LAK on r2SCAN geometries gives an O atom (bonded to 1 Ga and 3 Zn; to 1 Ga and 2 Zn without the defect; 2.69 Å from the defect) at interstitial H (charge -1; as H on metal; nearest metals Ga at 1.6 Å, Zn at 1.8 Å, Ga at 2.9 Å, Ga at 3.2 Å and Zn at 3.2 Å) in amorphous Ga-Zn oxide (Ga:Zn = 2:1) (remark: such values missed their lab check; a learned potential made the glass; usually not the lowest form at this charge; the sign means little, as η is near 1) a ¹⁷O quadrupolar coupling constant C_Q of 3.37 MHz.
ωB97M-V//r2SCAN+rVV10 with a CCSD(T) cluster correction predicts that the reaction O-V(NMe2)3* + H2O → O-V(NMe2)2(OH)* + HNMe2 (co-reactant's ligand exchange; following O-H* + V(NMe2)4 → O-V(NMe2)3* + HNMe2; the grafted V is bonded to one O of the surface) on α-cristobalite SiO₂(101) with 4.9 single Si-OH groups per nm² (1.63 nm² supercell) (remark: r2SCAN+rVV10 missed its lab check on barriers; the reference surface isn't in its lowest form; the reference surface relaxed to a lower form) has an activation energy with respect to the adsorbed reactant of 0.33 eV, a transition state energy with respect to the isolated reactants of -0.21 eV, a reverse activation energy from the adsorbed products of 0.64 eV and an overall barrier height, largest energy difference between any state and a later, higher one, counting desorption of 0.80 eV.
DFT-r2SCAN gives the recoil ejection of HfBr from the surface of hydroxylated monoclinic HfO2(001), with 7.6 bridging OH per nm², then modified (OH replaced by Br: 3.8 per nm²) (kick along the outward normal to the group HfBr as a whole with ligands that it shared with its neighbours, which has 5 Hf-O and 1 Br-Hf bonds to the surface and whose Hf lies 2.60 Å below the highest atom, 1.06 nm² cell at 0 K) (remark: not checked against measurements) an energy to remove a neutral HfBr fragment to infinity without any relaxation of 21.16 eV.
r2SCAN+rVV10 gives the band of the Hf-Si stretch of Si bonded to three Ge and Hf (mixed with the motion of the slab's own bonds; one mode per cell) at the reacting site after the step Si-H* + HfCl4 → Si-HfCl3* + HCl on Si0.5Ge0.5(100)-(2×1), with one H on each dimer atom (1.2 nm² cell) (remark: one random arrangement of the alloy; the product may have lower forms; less sure, as it couples to atoms that were held) a harmonic vibrational wavenumber ν̃ of 389 cm^-1 and a harmonic frequency ω of the deuterated analog (D for H) of 389 cm^-1.
DFT-r2SCAN predicts that Cu diffusion along the [1-210] symmetric tilt boundary with a (10-11) boundary plane in hcp Ru (remark: this method missed its lab check) has a diffusion activation energy along [1-210], including any defect formation of 3.85 eV, a diffusion activation energy along [10-1-2], including any defect formation of 4.50 eV, an activation energy difference relative to bulk diffusion, along the easiest direction of -0.89 eV and a lowest grain-boundary diffusion activation energy relative to bulk, including the segregation energy of -1.43 eV.
DD-r2SCAN predicts that the complex formed by substitutional As and an interstitial Cl atom in diamond cubic silicon (N↑ − N↓ equivalent to 0 μB at q = +2 and 1 μB at q = +1) (remark: one charge is never the lowest (negative U); the pair isn't bound at some charges; such values missed their lab check) has a relaxation energy in charge state +2, from the equilibrium geometry of charge state +1 of 0.26 eV, a dimensionless Huang–Rhys coupling constant S for the defect relaxing in charge state +2 from its charge +1 geometry of 10, an effective phonon energy at charge +2, +2/+1 configuration coordinate of 26 meV, a relaxation energy in charge state +1, from the equilibrium geometry of charge state +2 of 0.17 eV, a dimensionless Huang–Rhys coupling constant S for the defect relaxing in charge state +1 from its charge +2 geometry of 8.4 and an effective phonon energy at charge +1, +2/+1 configuration coordinate of 20 meV.
DFT-HSE06 gives the complex formed by Mg substituting for Si and a Si-on-C antisite defect in 4H-silicon carbide (space group P6₃mc) (4H polytype, charge +3, spin 1/2, on the quasi-cubic site of C and the quasi-cubic site of Si, about Cs symmetry, nucleus: C with 4 Si at 1.91 to 1.93 Å and 1 Mg at 2.52 Å, 1.91 Å from the atom with the most spin, mean of 2 alike) a ¹³C hyperfine A-tensor eigenvalue closest to zero of 14.4 MHz, a principal ¹³C hyperfine coupling constant of intermediate magnitude of 14.7 MHz, a ¹³C hyperfine tensor eigenvalue with the largest absolute value of 24.9 MHz and a core polarisation term of the ¹³C isotropic HFCC of -2.95 MHz.
DFT-HSE06 gives the complex formed by Hf substituting for Si and Hf substituting for Si in beta-silicon nitride (charge -1, spin 1/2, about C1 symmetry, nucleus: Si with 4 N at 1.64 to 1.74 Å, 3.1 Å from the atom with the most spin) (remark: the isotropic part lacks core polarization) a ²⁹Si principal hyperfine coupling constant (smallest in magnitude) of -59.1 MHz, a ²⁹Si hyperfine parameter A2 (principal values ordered by magnitude) of -59.2 MHz and a largest-magnitude principal component of A(²⁹Si) of -68.7 MHz.
CCSD(T)//ωB97X-D3(BJ) gives the gas-phase reaction Al(CH₃CH(CH₃)O)(CH₃)₂ + F → Al(CH₃CH(CH₂)O)(CH₃)₂ + HF, an abstraction a 298 K reaction enthalpy of -136.3 kJ/mol.
DFT (LDA) gives polar orthorhombic (Pca21) ZrO2 with C on 1.56% of the anion sites and compensating vacancies on 1.56% of the O sites (stress-free, Zr32CO62 cell) a mean static k value at fixed strain of 27.3, a static relative permittivity εr along the long axis a at constant strain of 21.4, a static dielectric tensor component ε22 at constant strain of 29.1 and a static relative permittivity εr along the polar c-axis at constant strain of 31.2.
r2SCAN ΔSCF on r2SCAN+rVV10 geometries predicts that a surface O atom (bonded to H, and to C of the adsorbate; 1.3 Å above the adsorbate-free surface's top heavy atom) beside reacted CF2 (split into CHFO (with OH from the slab, on Zr) and F (on Zr)) on hydroxylated monoclinic ZrO2(-111), with 4.5 bridging OH per nm² (coverage 0.75 per nm²) (remark: its lab check passed, but had no case like this; other products may be lower; less sure, as electrons probably drifted into a level that the hole pulls down) has an O 1s core ionization energy (relative to the vacuum level of the surface with no adsorbate, calibrated using one experimental peak) of 540.64 eV, an O 1s BE shift from the substrate signal of 5.98 eV and an O 1s final-state shift vs. the substrate line of 1.79 eV.
DFT-r2SCAN predicts that a freestanding nanowire (growth direction [100], diameter 0.93 nm) of dimolybdenum nitride (space group I4₁/amd) (Mo₁₆N₈ per period, 24 atoms in total) has a mean bond-length relaxation (d_relaxed − d_ideal)/d_ideal from the ideal cut of 0.4 % and a maximum internuclear distance across the wire of 8.6 angstrom.